Simulation summary

We ran r2SCAN+rVV10 on an orthorhombic Bi2Al4O9(100)/tetragonal BaTiO3(110) junction and found that its interface separation energy is 0.700 J/m2, its shortest interatomic distance across the interface is 1.85 angstrom and its interface dipole potential is -0.927 eV.
We ran r2SCAN+rVV10 on the BiITe/MoS2 vdW heterojunction and found that its Eb is 14.2 meV Å⁻², its interlayer spacing is 3.54 angstrom and its interface dipole energy is -0.0893 eV.